Calculated properties

NbS4V, free-standing 2D crystal
functional: DFT-PBEsol
work function: 6.00 eV

AsInS4, free-standing 2D crystal, biaxially strained in plane by +1%
functional: DFT-PBE
work function: 6.21 eV

CdSe2Sn, free-standing 2D crystal, in the SnGeSe2 lattice
functional: DFT-PBEsol
remark: doubtful
work function: 4.27 eV

GeBi2S2Te2, sheet, +1.5% biaxial strain in its plane
functional: DFT-PBEsol
remark: doubtful
work function: 5.45 eV

WMoTe4, sheet, +1.2% biaxial strain in its plane
functional: DFT-PBEsol
work function: 4.54 eV

WVS2Te2, sheet, on the lattice of WMoS2Te2
functional: DFT (LDA)
remark: doubtful
work function: 4.87 eV

ReMoSe4, sheet
functional: DFT (LDA)
work function: 4.55 eV

F3Ti, free-standing 2D crystal, biaxially strained in plane by -1%
functional: DFT-PBEsol
work function: 4.70 eV

SeTeZr, free-standing 2D crystal
functional: DFT-PBE
remark: doubtful
work function: 4.93 eV

Se2Ta, free-standing 2D crystal, biaxially strained in plane by +1%
functional: DFT-r2SCAN
work function: 5.58 eV

Re2Se3Te, sheet
functional: rSCAN
remark: doubtful
work function: 4.53 eV

MoS4Ta, free-standing 2D crystal
functional: DFT-PBEsol
work function: 5.96 eV